With r²SCAN, we obtain for the (321) surface of Mn2Al3 in P4132 a surface energy of 1.56 J/m².